Computed values

| Compound | Symmetry | Case | Functional | Remark | γ_surf [J/m²] |
|---|---|---|---|---|---|
| tetragonal BiLaSe4 | P4/nmm | (001) surface | r2SCAN+D4 | - | 0.49 |
| monoclinic N3SO2F | Cc | (010) surface | r2SCAN+rVV10 | - | 0.11 |
| AlB2-type NbB2 | P6/mmm | (11-22) surface | r2SCAN | - | 2.02 |
| InAlO3 | R-3 | (01-12) surface | r2SCAN | - | 1.49 |
| tetragonal SrLi2Br4 | P4122 | (110) surface | r2SCAN | - | 0.20 |
| orthorhombic IrAsSe | Pmn21 | (001) surface | r2SCAN+rVV10 | may be polar | 1.76 |
| cubic Al12In4Mg13 | I-43m | (411) surface | r2SCAN | - | 0.72 |
| monoclinic Bi7Pt2Ba3 | P2/m | (22-1) surface | r2SCAN+rVV10 | - | 0.56 |
| triclinic InZn12Cs7Se16 | P1 | (10-1) surface | r2SCAN+rVV10 | - | 0.42 |
| hexagonal PdMgLa | P-62m | (21-30) surface | r2SCAN | - | 0.98 |
| Li8Ag24Po5 | P-3 | (0001) surface | r2SCAN | - | 0.15 |
| cubic Al5Tm3O12 | Ia-3d | (100) surface | r2SCAN | - | 2.03 |
| hexagonal TaNaSeS | P63mc | (0001) surface | r2SCAN+rVV10 | may be polar | 0.83 |
| monoclinic PdSeO3 | P21/m | (001) surface | r2SCAN+rVV10 | - | 0.22 |
| tetragonal PbPd2Rh2Mg3 | P4/mmm | (001) surface | r2SCAN | - | 0.95 |
| hexagonal TlZrSc2P2S2 | P63/mmc | (0001) surface | r2SCAN | - | 0.18 |
| cubic TaInO3 | Fd-3m | (311) surface | r2SCAN | - | 0.95 |
| tetragonal AgI | I4/mmm | (116) surface | r2SCAN+rVV10 | perhaps lowered by a distortion | 0.27 |
| BaLa3Sb3 | R3c | (11-20) surface | r2SCAN | - | 0.71 |
| monoclinic MgSr2TeO6 | C2/m | (100) surface | r2SCAN | - | 1.44 |
| La2Al3Si3 | P3m1 | (01-13) surface | r2SCAN | - | 1.01 |
| B8O | R3m | (11-20) surface | r2SCAN | - | 2.73 |
| trigonal Pa2CsP3 | P-3m1 | (0001) surface | r2SCAN | - | 0.41 |
| monoclinic Si3SbAs3 | C2/m | (100) surface | r2SCAN+D4 | - | 0.14 |